First-principles data

DFT (r2SCAN) run on LaHoPdSe3 [P21/m] finished: formation energy per atom = -1.88 eV per atom
DFT (r2SCAN) run on orthorhombic AlFeSc [Imma] finished: formation energy per atom = -0.37 eV per atom
DFT (r2SCAN) run on trigonal PaBi2Rb3O9 [P-3m1] finished: formation energy per atom = -1.95 eV per atom
DFT (r2SCAN) run on rhombohedral Ga8Pt6Si [R-3] finished: formation energy per atom = -0.61 eV per atom
r2SCAN+rVV10 run on orthorhombic Tl2LiCl3 [Pnma] finished: formation energy per atom = -1.49 eV per atom
DFT (r2SCAN) run on Ca2MgIr3Ga4 [P-4m2] finished: formation energy per atom = -0.58 eV per atom
DFT (r2SCAN) run on MgNiSn3 [Cmmm] finished: formation energy per atom = 0.01 eV per atom
DFT (r2SCAN) run on tetragonal ordered SrMg2Sn0.5Ge1.5 [P-4m2] finished: formation energy per atom = -0.48 eV per atom
DFT (r2SCAN) run on monoclinic Sr3SeO6 [Cc] finished: formation energy per atom = -2.32 eV per atom
DFT (r2SCAN) run on rhombohedral Sc8CS3 [R-3m] finished: formation energy per atom = -1.20 eV per atom
r2SCAN+rVV10 run on orthorhombic HgBiCsTe3 [Cmcm] finished: formation energy per atom = -0.58 eV per atom
DFT (r2SCAN) run on rhombohedral Co3Sc2Si [R-3m] finished: formation energy per atom = -0.49 eV per atom
DFT (r2SCAN) run on tetragonal Ir2Ta2Ca [I4/mmm] finished: formation energy per atom = -0.60 eV per atom
DFT (r2SCAN) run on orthorhombic PuK3O4 [Cmmm] finished: formation energy per atom = -2.34 eV per atom
DFT (r2SCAN) run on monoclinic BiAu6CuBa2 [C2/m] finished: formation energy per atom = -0.45 eV per atom
DFT (r2SCAN) run on cubic Sn4Rh4Ca3 [I-43m] finished: formation energy per atom = -0.69 eV per atom